Simulation summary

[DFT (r2SCAN)] cubic AlMnCo2 (Fm-3m, No. 225): compression modulus = 198 GPa